Calculations on InV2Cl6 (space group P-31m) with r²SCAN (remark: the magnetic order is undecided) yield a magnetic moment of 0.56 μB per atom.
Calculations on In4Se3 (tetraindium triselenide) (space group Pnnm) with GGA-PBEsol yield a magnetic moment of 0.00 μB per atom.
Calculations on AsTe3 (space group R-3m) with r2SCAN+rVV10 yield a magnetic moment of 0.00 μB per atom.
With r²SCAN, we obtain for Cu2CdSiSeS3 (space group Pmn2_1) a magnetic moment of 0.00 μB per atom.
With r2SCAN+rVV10, we obtain for KNd(CO3)2 (space group Pmn21) (remark: 4f moments left out) a magnetic moment of 0.00 μB per atom.
Calculations on SrAg2GeSe4 (space group I222) with HSE yield a magnetic moment of 0.00 μB per atom.
With r²SCAN, we obtain for InAl(BO3)2 (space group R-3) a magnetic moment of 0.00 μB per atom.
Calculations on NbSiAs (space group P4/nmm) with r²SCAN yield a magnetic moment of 0.00 μB per atom.